Relaxed structures from a DFT study of these cases:
- Al on Ga's site with added F near the interface of amorphous HfO2 on amorphous InGaZnO4
- Al on Ga's site near the interface of amorphous HfO2 on amorphous InGaZnO4

They can include metastable forms and reference structures, such as a clean host or a free molecule. Learned potentials proposed many of the starting structures, and made any amorphous part.

A periodic cell (AlFGa19Hf40In20O160Zn20, charge +3), relaxed in r2SCAN:
261
Lattice="11 0 0 0 11 0 0 0 26.3517" pbc="T T T"
O 7.871 1.01 0.114
O 6.097 8.393 0.119
In 1.75 9.304 0.245
O 5.209 0.085 0.449
O 4.435 5.714 0.428
Ga 0.905 4.359 0.707
O 3.477 8.258 0.661
In 9.546 2.188 0.906
O 10.391 5.595 0.857
Zn 5.244 2.038 0.976
O 0.229 7.963 1.124
Zn 7.025 7.527 1.618
O 7.629 9.788 1.577
O 7.208 5.425 1.713
In 4.858 9.566 1.815
In 1.896 1.056 1.915
O 1.894 5.404 1.949
In 9.744 9.578 1.876
O 0.786 10.298 1.856
O 0.793 2.87 1.984
Zn 7.285 0.608 2.062
O 3.685 2.158 2.163
Ga 9.041 5.509 2.225
O 6.681 2.41 2.301
In 3.698 6.6 2.254
O 8.812 7.465 2.289
Ga 0.708 6.792 2.483
O 9.253 3.658 2.628
O 9.259 0.833 2.66
O 5.413 7.766 2.783
O 3.252 10.473 2.827
Zn 2.977 3.78 2.861
Zn 6.285 4.175 2.984
O 2.033 7.86 3.125
O 4.561 4.839 3.439
O 5.919 10.906 3.384
O 10.487 5.94 3.613
Ga 1.673 9.645 3.596
Zn 4.27 0.966 3.695
In 0.127 3.843 3.801
Zn 8.288 2.433 3.944
O 10.354 9.274 3.935
O 1.242 0.626 4.104
O 2.022 4.025 4.538
O 7.701 5.959 4.538
In 9.162 7.584 4.549
In 10.233 0.322 4.667
In 5.839 7.178 4.768
O 3.734 6.811 4.866
O 7.327 8.64 4.948
Ga 6.862 10.365 4.864
O 6.799 3.256 4.984
O 10.111 2.642 5.152
O 8.203 0.639 5.269
O 3.797 1.764 5.362
O 2.16 9.478 5.43
In 3.674 4.796 5.533
Ga 7.277 4.782 5.899
In 2.085 0.639 6.113
Zn 5.492 2.098 6.056
Ga 3.028 7.991 6.058
O 5.653 5.578 6.311
O 6.016 10.992 6.389
O 9.872 7.506 6.521
O 0.023 10.738 6.566
O 4.774 8.409 6.732
Zn 0.405 8.76 6.841
Ga 10.584 3.027 6.915
Ga 7.795 0.883 7.142
O 1.791 7.31 7.198
O 1.091 2.076 7.408
O 0.01 4.75 7.385
O 8.289 4.826 7.435
O 3.283 4.534 7.552
Ga 9.7 6.061 7.604
Ga 4.92 10.048 7.553
O 6.468 2.142 7.717
Zn 5.565 6.907 7.749
O 3.238 10.775 7.738
O 9.211 2.105 7.818
Zn 1.689 5.561 8.007
O 8.529 10.506 8.108
In 10.469 0.316 8.582
O 7.199 7.228 8.732
O 0.645 9.311 8.779
In 7.736 3.373 8.961
Zn 1.938 2.368 9.074
O 5.818 10.297 9.175
Zn 5.283 1.361 9.331
Ga 4.147 4.573 9.262
O 4.492 6.446 9.278
In 7.647 9.114 9.322
Ga 2.436 10.164 9.338
O 10.209 6.572 9.357
O 3.843 2.742 9.52
O 1.3 0.536 9.762
O 6.052 4.492 10.002
Ga 10.926 8.214 10.045
O 3.601 8.865 9.953
O 2.348 5.402 10.082
O 6.829 1.986 10.356
O 3.873 0.305 10.478
O 9.747 0.977 10.499
Ga 3.112 7.152 10.526
In 6.301 6.549 10.577
O 9.313 8.936 10.646
O 8.843 3.937 10.682
Ga 9.551 5.642 10.815
O 1.367 2.745 10.952
Al 4.873 9.87 10.966
O 1.371 7.831 11.129
O 6.316 8.665 11.191
In 7.976 0.62 11.429
Zn 0.391 0.641 11.502
In 3.299 1.937 11.558
Ga 1.668 4.438 11.626
Zn 6.704 3.417 11.714
O 8.151 6.433 11.694
F 5.94 0.088 11.929
O 10.935 5.15 11.923
O 4.504 6.756 11.92
O 3.505 3.965 12.094
In 9.745 3.182 12.49
In 8.662 8.425 12.618
O 4.109 9.432 12.608
O 0.395 10.016 12.594
O 7.844 2.158 12.946
Ga 4.426 5.246 12.933
Ga 1.091 8.346 12.966
O 8.313 10.479 13.133
O 10.815 1.588 13.212
O 6.173 4.569 13.176
Zn 5.502 8.298 13.193
O 2.807 1.067 13.368
O 10.432 7.498 13.402
O 2.022 6.682 13.474
O 1.247 3.934 13.588
Zn 7.733 5.822 13.735
O 7.148 7.68 13.842
Zn 10.254 10.735 13.945
O 9.373 4.606 14.015
Hf 0.241 5.705 14.137
Zn 3.31 10.294 14.101
Hf 1.478 2.136 14.452
Hf 7.476 0.972 14.688
O 1.888 8.87 14.722
O 4.245 5.487 14.763
O 5.701 2.265 15.105
O 4.747 8.25 15.073
Hf 3.015 7.128 15.256
Hf 5.691 4.237 15.413
O 0.717 0.343 15.521
O 9.014 10.905 15.5
O 8.489 2.384 15.747
O 7.348 5.256 15.711
O 6.097 10.837 15.708
O 2.927 2.621 15.844
O 1.666 5.651 15.843
O 0.163 2.836 15.92
O 10.22 6.036 15.917
O 3.39 10.695 16.012
Hf 9.202 4.297 16.204
Hf 4.532 1.261 16.501
Hf 10.079 1.191 16.613
Hf 5.835 9.011 16.648
Hf 1.334 9.749 16.686
O 7.543 8.115 16.876
O 2.435 7.877 17.111
O 10.834 8.288 17.115
O 5.411 4.273 17.346
Hf 0.626 6.436 17.441
Hf 1.803 3.384 17.456
O 10.902 4.346 17.648
O 5.071 7.381 17.748
O 10.523 10.624 17.866
O 5.848 1.444 18.033
O 8.319 4.637 17.98
Hf 6.77 6.104 18.114
Hf 9.068 8.798 18.11
O 9.368 2.018 18.33
O 3.494 2.286 18.258
O 2.328 10.29 18.304
O 2.139 5.162 18.547
O 5.167 9.866 18.473
O 1.057 1.987 18.618
O 8.009 10.446 18.591
Hf 3.565 8.505 18.963
Hf 5.236 3.215 19.143
O 8.13 7.208 19.146
Hf 9.854 3.819 19.321
O 10.61 6.111 19.306
Hf 6.325 0.219 19.735
Hf 9.663 0.464 19.659
Hf 2.564 0.856 19.663
O 5.855 5.318 19.68
O 1.678 7.779 19.65
O 9.991 8.863 19.982
O 6.86 2.496 20.149
O 4.57 1.257 20.358
Hf 1.417 5.769 20.367
O 0.511 0.175 20.603
O 8.648 4.819 20.558
O 4.292 7.594 20.609
O 2.997 9.917 20.586
O 0.465 4.03 20.714
O 9.67 2.251 20.807
O 4.183 3.826 20.77
Hf 9.285 6.758 20.87
O 8.109 0.185 20.951
Hf 0.822 9.119 21.015
O 2.285 1.991 21.381
O 5.986 9.91 21.425
Hf 4.71 5.716 21.554
Hf 7.583 3.502 21.718
O 0.195 7.032 21.736
O 7.898 7.833 21.847
Hf 0.396 2.248 21.882
O 2.587 5.941 21.977
Hf 4.192 9.203 22.22
Hf 4.142 2.324 22.294
O 6.544 5.172 22.284
Hf 7.916 9.785 22.404
O 2.094 8.689 22.592
O 10.051 9.559 22.583
O 4.049 0.21 22.816
O 6.184 2.406 22.873
O 8.996 5.665 22.858
O 5.112 7.357 23.064
O 4.179 4.28 23.183
O 8.709 2.917 23.302
Hf 1.55 6.958 23.44
O 0.614 0.812 23.458
O 0.416 3.4 23.523
Hf 7.271 6.715 23.528
O 8.508 0.113 24.056
O 7.253 8.752 24.115
O 3.279 2.112 24.274
Hf 9.704 4.423 24.379
Hf 10.414 10.418 24.385
O 3.989 9.25 24.486
O 6.118 0.312 24.572
Hf 7.293 2.014 24.589
O 0.113 6.029 24.595
O 2.982 6.329 24.701
Hf 4.116 0.228 24.851
O 5.899 5.824 24.876
O 0.618 8.637 24.891
Hf 1.21 2.061 25.006
Hf 4.014 4.341 25.144
O 8.498 6.32 25.246
Hf 4.598 7.422 25.306
O 5.593 3.067 25.707
O 8.254 3.582 25.673
Hf 7.281 10.013 25.769
O 10.786 0.819 25.934
O 10.77 3.348 25.925
Hf 10.168 7.273 25.872
O 9.299 9.248 25.941
O 2.287 3.688 25.996
O 2.387 0.375 26.096
Zn 6.86 4.843 26.264

A periodic cell (AlFGa19Hf40In20O160Zn20, charge -1), relaxed in r2SCAN:
261
Lattice="11 0 0 0 11 0 0 0 26.3517" pbc="T T T"
O 7.909 1.065 0.053
O 6.088 8.402 0.105
In 1.754 9.319 0.248
O 4.406 5.713 0.434
O 5.225 0.077 0.452
Ga 0.887 4.353 0.706
O 3.469 8.268 0.669
In 9.567 2.156 0.909
O 10.396 5.604 0.866
Zn 5.285 2.018 0.987
O 0.23 7.968 1.127
O 7.666 9.795 1.531
Zn 7.011 7.491 1.586
O 7.208 5.422 1.695
In 4.885 9.566 1.818
In 1.904 1.051 1.908
In 9.725 9.559 1.887
O 0.768 10.301 1.854
O 0.779 2.852 1.969
O 1.872 5.387 1.963
Zn 7.316 0.6 2.106
O 3.688 2.157 2.161
Ga 9.027 5.515 2.222
In 3.68 6.6 2.224
O 6.662 2.409 2.345
O 8.81 7.458 2.312
Ga 0.691 6.784 2.482
O 9.258 3.666 2.613
O 9.295 0.859 2.681
O 5.404 7.748 2.775
O 3.237 10.468 2.792
Zn 2.986 3.779 2.861
Zn 6.251 4.181 2.931
O 2.019 7.848 3.13
O 4.55 4.859 3.447
O 5.881 10.846 3.412
O 10.492 5.93 3.631
Ga 1.675 9.643 3.585
Zn 4.272 0.951 3.688
In 0.122 3.835 3.789
Zn 8.25 2.438 3.892
O 10.359 9.277 3.947
O 1.247 0.636 4.096
O 2.018 4.012 4.534
O 7.704 5.946 4.54
In 9.16 7.578 4.539
In 10.236 0.337 4.66
In 5.834 7.154 4.746
O 3.729 6.815 4.886
Ga 6.859 10.346 4.863
O 6.811 3.235 5.01
O 7.322 8.619 4.968
O 10.103 2.651 5.152
O 8.208 0.616 5.268
O 3.8 1.763 5.355
O 2.198 9.498 5.405
In 3.666 4.796 5.529
Ga 7.278 4.767 5.896
Zn 5.5 2.09 6.043
In 2.085 0.643 6.106
Ga 3.027 8.005 6.065
O 5.655 5.57 6.305
O 6.009 0.012 6.365
O 9.866 7.503 6.515
O 0.038 10.746 6.561
O 4.776 8.424 6.726
Ga 10.583 3.034 6.911
Zn 0.387 8.764 6.86
Ga 7.801 0.881 7.136
O 1.786 7.325 7.194
O 1.113 2.111 7.376
O 0.007 4.761 7.38
O 8.298 4.812 7.427
O 3.28 4.523 7.541
Ga 4.916 10.071 7.532
Ga 9.686 6.069 7.608
O 6.487 2.151 7.707
Zn 5.59 6.924 7.726
O 3.227 10.778 7.728
O 9.226 2.098 7.821
Zn 1.693 5.574 8
O 8.541 10.493 8.084
In 10.476 0.299 8.588
O 7.238 7.218 8.681
O 0.64 9.325 8.796
In 7.731 3.373 8.963
Zn 1.944 2.397 9.05
O 5.824 10.361 9.105
Ga 4.166 4.582 9.24
O 4.491 6.458 9.238
Zn 5.288 1.349 9.33
In 7.619 9.126 9.308
O 10.227 6.568 9.351
Ga 2.477 10.205 9.368
O 3.854 2.751 9.519
O 1.314 0.569 9.738
O 6.067 4.514 9.979
O 3.613 8.867 9.965
O 2.353 5.406 10.067
Ga 10.932 8.221 10.054
O 6.826 1.993 10.36
O 3.868 0.283 10.493
O 9.742 0.945 10.499
Ga 3.122 7.152 10.514
In 6.298 6.592 10.553
O 9.316 8.918 10.64
O 8.891 3.919 10.651
Ga 9.559 5.638 10.803
O 1.348 2.773 10.929
Al 4.873 9.847 11.039
O 1.378 7.819 11.127
O 6.385 8.709 11.065
In 7.965 0.613 11.422
Zn 0.402 0.631 11.491
In 3.275 1.937 11.531
Ga 1.668 4.451 11.618
Zn 6.683 3.415 11.713
O 8.142 6.398 11.668
O 10.941 5.166 11.92
O 4.506 6.734 11.878
F 5.931 0.109 11.955
O 3.489 3.964 12.099
In 9.747 3.17 12.481
In 8.607 8.41 12.587
O 4.141 9.401 12.649
O 0.429 10.017 12.597
O 7.846 2.153 12.942
Ga 4.421 5.252 12.921
Ga 1.087 8.337 12.966
O 8.307 10.475 13.125
O 10.809 1.585 13.216
O 6.153 4.548 13.178
O 2.786 1.101 13.347
Zn 5.471 8.265 13.348
O 10.42 7.496 13.386
O 2.018 6.676 13.474
O 1.23 3.936 13.591
Zn 7.73 5.811 13.733
O 7.165 7.65 13.839
Zn 10.248 10.725 13.916
O 9.374 4.596 14.003
Hf 0.23 5.71 14.13
Zn 3.305 10.311 14.088
Hf 1.469 2.135 14.45
Hf 7.469 0.949 14.678
O 4.237 5.49 14.753
O 1.861 8.848 14.754
O 5.688 2.253 15.105
O 4.713 8.21 15.25
Hf 2.995 7.131 15.279
Hf 5.674 4.228 15.411
O 0.719 0.34 15.526
O 9.015 10.89 15.482
O 8.479 2.365 15.733
O 7.343 5.213 15.692
O 6.114 10.821 15.729
O 2.915 2.626 15.853
O 0.142 2.827 15.923
O 1.652 5.641 15.852
O 10.207 6.025 15.913
O 3.385 10.716 16.009
Hf 9.201 4.277 16.201
Hf 4.531 1.254 16.519
Hf 10.071 1.178 16.597
Hf 5.836 9.014 16.718
Hf 1.338 9.747 16.693
O 7.532 8.068 16.914
O 2.419 7.857 17.145
O 10.822 8.275 17.125
O 5.397 4.283 17.348
Hf 0.607 6.424 17.447
Hf 1.784 3.373 17.463
O 10.894 4.349 17.658
O 10.519 10.616 17.85
O 5.093 7.39 17.871
O 5.862 1.464 18.037
O 8.318 4.622 17.969
Hf 6.759 6.107 18.139
Hf 9.057 8.773 18.125
O 9.35 1.997 18.313
O 3.484 2.286 18.267
O 2.302 10.283 18.324
O 5.136 9.904 18.496
O 1.041 1.983 18.629
O 2.129 5.155 18.558
O 7.992 10.421 18.576
Hf 3.565 8.505 18.994
Hf 5.232 3.213 19.15
O 8.133 7.193 19.182
Hf 9.843 3.797 19.311
O 10.606 6.133 19.322
Hf 9.678 0.44 19.646
Hf 6.325 0.243 19.734
Hf 2.569 0.85 19.67
O 5.857 5.303 19.699
O 1.68 7.783 19.684
O 9.992 8.911 19.978
O 6.863 2.509 20.157
O 4.575 1.271 20.368
Hf 1.405 5.775 20.373
O 8.652 4.798 20.547
O 0.528 0.174 20.605
O 4.284 7.598 20.641
O 3.011 9.929 20.603
O 0.45 4.039 20.722
O 9.704 2.22 20.773
O 4.183 3.831 20.787
O 8.119 0.184 20.933
Hf 9.277 6.718 20.902
Hf 0.81 9.126 21.034
O 2.286 2 21.379
O 5.998 9.92 21.432
Hf 4.7 5.724 21.581
Hf 7.556 3.54 21.73
O 0.184 7.03 21.752
Hf 0.399 2.248 21.877
O 7.914 7.837 21.854
O 2.574 5.94 21.983
Hf 4.2 9.223 22.242
Hf 4.144 2.333 22.315
O 6.537 5.205 22.282
Hf 7.914 9.787 22.395
O 2.099 8.694 22.598
O 10.088 9.554 22.569
O 4.046 0.223 22.834
O 6.18 2.424 22.868
O 8.982 5.662 22.866
O 5.107 7.385 23.078
O 4.171 4.289 23.207
O 8.735 2.903 23.254
O 0.625 0.819 23.45
O 0.428 3.405 23.52
Hf 1.554 6.967 23.45
Hf 7.271 6.73 23.558
O 8.537 0.123 24.011
O 7.268 8.772 24.114
O 3.279 2.119 24.29
Hf 9.705 4.432 24.347
Hf 10.418 10.418 24.376
O 3.987 9.264 24.503
O 6.143 0.316 24.556
Hf 7.333 2.004 24.575
O 0.119 6.027 24.599
O 2.976 6.341 24.698
Hf 4.145 0.239 24.863
O 5.913 5.842 24.881
O 0.639 8.633 24.888
Hf 1.219 2.063 25.002
Hf 4.02 4.351 25.173
O 8.505 6.37 25.263
Hf 4.605 7.42 25.319
O 8.244 3.628 25.596
O 5.588 3.066 25.719
Hf 7.292 10.037 25.791
O 10.818 0.804 25.923
O 10.754 3.34 25.919
Hf 10.177 7.282 25.867
O 9.322 9.257 25.9
O 2.272 3.698 25.996
O 2.403 0.384 26.105
Zn 6.855 4.83 26.252

A periodic cell (AlFGa19Hf40In20O160Zn20, charge +1), relaxed in r2SCAN:
261
Lattice="11 0 0 0 11 0 0 0 26.3517" pbc="T T T"
O 7.878 1.045 0.052
O 6.055 8.41 0.101
In 1.727 9.328 0.228
O 4.388 5.714 0.433
O 5.192 0.095 0.461
Ga 0.883 4.356 0.714
O 3.436 8.273 0.668
In 9.528 2.179 0.872
O 10.396 5.619 0.891
Zn 5.234 2.032 0.977
O 0.216 7.98 1.12
O 7.642 9.779 1.533
Zn 6.993 7.516 1.579
O 7.199 5.445 1.667
In 4.846 9.57 1.805
O 0.744 10.313 1.85
In 1.889 1.057 1.886
In 9.706 9.561 1.855
Zn 7.263 0.601 2.044
O 0.78 2.865 1.99
O 1.854 5.385 1.991
O 3.67 2.16 2.191
Ga 9.008 5.527 2.231
In 3.643 6.612 2.194
O 6.628 2.432 2.334
O 8.793 7.465 2.318
Ga 0.659 6.787 2.475
O 9.243 3.683 2.63
O 9.241 0.9 2.661
Zn 6.185 4.221 2.823
O 5.369 7.751 2.773
O 3.208 10.458 2.812
Zn 2.946 3.785 2.872
O 1.986 7.844 3.152
O 5.856 10.863 3.392
O 4.526 4.874 3.452
Ga 1.632 9.64 3.573
Zn 4.234 0.941 3.695
O 10.476 5.943 3.652
Zn 8.158 2.454 3.799
In 0.11 3.854 3.792
O 10.331 9.303 3.931
O 1.229 0.624 4.098
O 7.687 5.967 4.526
In 9.132 7.606 4.52
In 10.195 0.384 4.587
O 2.009 3.977 4.583
In 5.809 7.14 4.719
Ga 6.861 10.36 4.816
O 3.692 6.792 4.929
O 6.816 3.233 5.029
O 7.284 8.629 5.001
O 10.202 2.629 5.189
O 8.185 0.635 5.257
O 3.759 1.703 5.401
O 2.125 9.469 5.44
In 3.672 4.775 5.53
Ga 7.284 4.782 5.877
Zn 5.472 2.153 5.997
In 2.016 0.646 6.089
Ga 2.989 7.981 6.079
O 5.981 0.072 6.308
O 5.653 5.571 6.306
O 9.899 7.539 6.49
O 10.978 10.726 6.5
O 4.733 8.441 6.727
Zn 0.404 8.798 6.76
Ga 10.606 3.05 6.935
Ga 7.737 0.94 7.098
O 1.8 7.421 7.348
Ga 4.799 10.15 7.342
O 0.056 4.764 7.4
O 8.362 4.846 7.375
O 0.986 1.928 7.615
O 3.277 4.467 7.555
Ga 9.745 6.1 7.577
O 6.463 2.247 7.688
Zn 5.584 6.938 7.708
O 9.183 2.129 7.764
O 3.157 10.803 7.764
Zn 1.721 5.595 8.013
O 8.456 10.55 8.091
In 10.403 0.369 8.429
O 7.253 7.137 8.655
O 0.671 9.572 8.877
O 5.867 10.316 8.881
In 7.855 3.463 8.953
Zn 1.935 2.305 9.2
Ga 4.158 4.569 9.234
O 4.52 6.436 9.238
In 7.707 9.025 9.233
O 10.276 6.701 9.305
Ga 2.432 10.071 9.326
Zn 5.474 1.766 9.36
O 3.845 2.732 9.636
O 6.064 4.411 9.986
O 2.342 5.408 10.021
O 3.622 8.855 10.028
O 5.197 10.921 10.047
Ga 10.954 8.334 10.064
O 7.169 1.943 10.264
O 2.228 0.515 10.401
O 10.128 0.903 10.392
O 9.157 3.965 10.518
Ga 3.106 7.093 10.495
In 6.337 6.494 10.562
O 9.323 9.008 10.608
Ga 9.646 5.712 10.755
O 1.293 2.833 10.959
O 6.465 8.645 10.954
O 1.403 7.89 11.104
Al 4.919 9.465 11.099
In 8.346 0.67 11.35
Zn 0.645 0.584 11.595
Ga 1.647 4.513 11.616
O 8.198 6.429 11.614
In 3.282 2.015 11.658
Zn 6.585 3.227 11.805
O 4.489 6.839 11.835
O 0 5.323 11.928
F 5.261 1.713 12.158
O 3.403 4.096 12.161
In 9.868 3.261 12.458
O 0.212 9.915 12.549
In 8.658 8.456 12.571
O 4.498 9.736 12.75
O 7.969 2.192 12.87
Ga 4.419 5.369 12.919
O 7.922 10.482 12.946
Ga 1.048 8.322 12.988
O 6.137 4.617 13.124
O 10.757 1.543 13.17
O 2.583 1.021 13.318
O 10.396 7.506 13.438
O 2.019 6.699 13.472
O 1.087 3.902 13.598
Zn 7.745 5.803 13.698
Zn 5.685 8.561 13.652
O 7.266 7.66 13.835
O 9.371 4.627 13.987
Zn 10.29 10.725 13.975
Hf 0.216 5.731 14.168
Zn 3.301 10.365 14.152
Hf 1.378 2.127 14.497
Hf 7.366 0.996 14.579
O 1.904 8.915 14.682
O 4.263 5.591 14.754
O 5.629 2.295 15.071
Hf 2.996 7.18 15.287
O 4.701 8.32 15.319
O 8.916 10.896 15.319
Hf 5.66 4.272 15.397
O 0.62 0.322 15.501
O 8.368 2.365 15.708
O 7.336 5.226 15.669
O 6.059 10.843 15.694
O 2.834 2.651 15.844
O 1.639 5.694 15.836
O 0.017 2.79 15.93
O 10.178 6.018 15.935
O 3.31 10.793 16.057
Hf 9.168 4.267 16.198
Hf 4.505 1.307 16.523
Hf 9.927 1.156 16.555
Hf 1.298 9.77 16.721
Hf 5.85 9.082 16.827
O 7.504 8.046 16.925
O 2.389 7.901 17.128
O 10.8 8.279 17.112
O 5.366 4.293 17.326
Hf 1.754 3.373 17.503
Hf 0.584 6.431 17.456
O 10.879 4.348 17.656
O 10.461 10.62 17.796
O 5.072 7.429 17.889
O 5.838 1.481 18.029
O 8.29 4.621 17.96
Hf 6.745 6.123 18.137
Hf 9.034 8.758 18.133
O 9.309 1.984 18.293
O 3.461 2.3 18.261
O 2.226 10.292 18.354
O 5.08 9.943 18.544
O 7.925 10.399 18.52
O 2.106 5.166 18.557
O 1.016 2.01 18.688
Hf 3.527 8.515 19.018
Hf 5.214 3.233 19.148
O 8.115 7.192 19.198
Hf 9.819 3.775 19.302
O 10.577 6.151 19.317
Hf 9.674 0.417 19.638
Hf 6.305 0.272 19.75
Hf 2.553 0.861 19.69
O 5.832 5.309 19.686
O 1.651 7.786 19.681
O 9.975 8.997 19.955
O 6.835 2.509 20.159
O 4.551 1.286 20.371
Hf 1.374 5.779 20.38
O 8.627 4.777 20.536
O 0.514 0.187 20.615
O 2.986 9.937 20.612
O 0.409 4.05 20.725
O 4.258 7.607 20.65
O 9.686 2.203 20.756
O 4.16 3.841 20.783
O 8.106 0.168 20.901
Hf 9.251 6.681 20.916
Hf 0.787 9.139 21.043
O 2.266 2.015 21.387
O 5.982 9.936 21.444
Hf 4.673 5.73 21.581
Hf 7.527 3.543 21.735
O 0.154 7.037 21.747
Hf 0.374 2.245 21.869
O 7.904 7.833 21.85
O 2.547 5.943 21.983
Hf 4.12 2.345 22.318
O 6.513 5.212 22.273
Hf 4.179 9.232 22.251
Hf 7.897 9.783 22.384
O 2.078 8.696 22.599
O 10.076 9.561 22.56
O 4.021 0.231 22.834
O 6.156 2.421 22.871
O 8.958 5.649 22.861
O 5.089 7.393 23.084
O 4.152 4.297 23.204
O 8.705 2.905 23.256
O 0.608 0.822 23.448
O 0.402 3.405 23.517
Hf 1.531 6.971 23.451
Hf 7.249 6.729 23.554
O 8.514 0.122 24.002
O 7.262 8.764 24.109
O 3.262 2.129 24.294
Hf 9.694 4.423 24.342
Hf 10.398 10.425 24.365
O 3.958 9.27 24.507
O 6.12 0.303 24.556
Hf 7.306 1.992 24.572
O 0.095 6.025 24.596
O 2.952 6.343 24.7
Hf 4.123 0.246 24.859
O 5.892 5.841 24.874
O 0.612 8.633 24.88
Hf 1.202 2.074 24.996
Hf 4.008 4.351 25.171
O 8.487 6.345 25.266
Hf 4.58 7.421 25.307
O 8.254 3.591 25.624
O 5.578 3.065 25.712
Hf 7.273 10.024 25.779
O 10.79 0.821 25.917
O 10.754 3.359 25.925
Hf 10.157 7.278 25.863
O 9.303 9.255 25.9
O 2.269 3.694 26.013
O 2.379 0.391 26.107
Zn 6.88 4.846 26.217
